Task: estimate the PBEsol result for a freestanding sheet of Sn<sub>3</sub>S<sub>4</sub>Se<sub>2</sub> (cell parameters taken from Mo<sub>3</sub>S<sub>4</sub>Se<sub>2</sub>).
Answer: avg. NN distance r<sub>NN</sub> 2.473 Å, geometric thickness (center to center of the outermost atoms) 9.100 Å and ⟨d⟩ from the Sn site to its 6 NNs 2.791 Å

Task: estimate the PBEsol result for B2 HgLi (cell parameters taken from LiIn).
Answer: avg. NN distance r<sub>NN</sub> 2.892 Å and ⟨d⟩ from the Hg site to its 8 NNs 2.892 Å

Task: estimate the PBEsol result for monoclinic SnNiAg<sub>2</sub> in Pm, No. 6 (+2.25% (001) biaxial strain, out-of-plane dimension fixed).
Answer: avg. NN distance r<sub>NN</sub> 2.705 Å, minimum first-shell distance around Sn 2.641 Å and first-shell Sn bond distance (max.) 3.060 Å

Task: estimate the PBEsol result for cubic ZnO in F-43m, No. 216 (-4.5% (110) biaxial strain, out-of-plane dimension fixed).
Answer: avg. NN distance r<sub>NN</sub> 1.912 Å, minimum first-shell distance around O 1.912 Å and first-shell O bond distance (max.) 1.921 Å

Task: estimate the PBE result for rhombohedral AlY<sub>2</sub>ScO<sub>6</sub> in R3, No. 146 (cell parameters taken from ScIn<sub>2</sub>AlO<sub>6</sub>).
Answer: avg. NN distance r<sub>NN</sub> 1.993 Å and ⟨d⟩ from the Y site to its 6 NNs 2.259 Å

Task: estimate the PBEsol result for a freestanding sheet of NbTaPdS<sub>6</sub> (under an in-plane biaxial strain of +2%).
Answer: avg. NN distance r<sub>NN</sub> 2.404 Å, geometric thickness (center to center of the outermost atoms) 3.580 Å, minimum first-shell distance around Nb 2.474 Å and first-shell Nb bond distance (max.) 2.607 Å

Task: estimate the PBE result for Ge7Si in Amm2 (+4.5% shear strain between [001] and [100]).
Answer: avg. NN distance r<sub>NN</sub> 2.452 Å, minimum first-shell distance around Si 2.435 Å and first-shell Si bond distance (max.) 2.487 Å

Q: What does PBEsol give for orthorhombic CuCsCl<sub>3</sub> in C222<sub>1</sub>, No. 20 (+1% (001) biaxial strain, out-of-plane dimension fixed)?
A: The avg. NN distance r<sub>NN</sub> is 2.486 Å, the minimum first-shell distance around Cl is 2.207 Å and the first-shell Cl bond distance (max.) is 2.346 Å.